Calculated properties

| Formula | Symmetry | System | Method | Remark | Result |
|---|---|---|---|---|---|
| Ta5Nb4Pt | - | (110) slab, about 9 Å thick ({110} on the underlying cubic axes) | hybrid DFT (HSE06) | - | N(E) within ~0.2 eV of EF 0.728 states/eV per atom |
| ordered ReS1.5Se0.5 | P-1 | free-standing 2D crystal, 1 layer | HSE06+D3(BJ) | doubtful: it includes the strain energy of another functional's geometry | ΔEf -0.52 eV atom⁻¹ |
| PtCu2 | I41/amd | - | r2SCAN+SOC | - | N(E) within ~0.4 eV of EF 0.506 states/eV per atom |
| TiWB2 | Amm2 | neutral W vacancy, 28-atom cell | mBEEF | - | N(E) within ~0.4 eV of EF 0.283 states/eV per atom |
| ZnPSeS2 | - | neutral Se-on-S antisite defect in a sheet, 30-atom cell, from the pure elements | SCAN | doubtful: it includes the strain energy of another functional's geometry | E_f 0.34 eV |
| Cd6SSe5 (10-10) surface | P31m | 6.4 Å film | DFT (r2SCAN) | - | surface energy γ 0.36 J/m² |
| La7Pt28Al19Sn2 | P1 | close pair | DFT (r2SCAN) | - | closest separation of the Sn atom pair 3.336 Å |
| TiMoN2 | P-3m1 | substitutional O on the N site, 1 in 18 | DFT (r2SCAN) | - | substitutional energy -1.85 eV |
| Zr2RuZn (110) surface | P4/mmm | 6.9 Å film | HISS | - | WF 4.21 eV |
| NaLiMnBr4 | I-4 | - | DFT-PBEsol | - | cell volume per atom 31.6 A^3/atom |
| Ba3Ag2Au2In2 | Cm | - | DFT-PBEsol | - | ΔEf -0.47 eV atom⁻¹ |
| Ag2SiTe3 (010) surface | Cmc21 | 7.6 Å film | HSE12s | - | electron affinity (EA) 3.91 eV |
| VNi2Si3 | R3m | neutral Si-on-Ni antisite defect (next to 5 Si and 3 V), 24-atom cell, from the pure elements | OFR2 | doubtful: it includes the strain energy of another functional's geometry | E_f 2.03 eV |
| TiPtSi | Pnma | substitutional Al on the Pt site, 1 in 8 | rMS-RPBEl | - | computed HOMO-LUMO gap 0.000 eV |
| Sc3PdNi2 | P4/mmm | substitutional Fe on the Ni site, 1 in 8 | r2SCAN+rVV10 | - | substitutional energy 1.17 eV |
| VTa2NbC4 (11-20) surface | R-3m | 7.7 Å film | HSE12 | - | N(E) within ~0.2 eV of EF 0.292 states/eV per atom |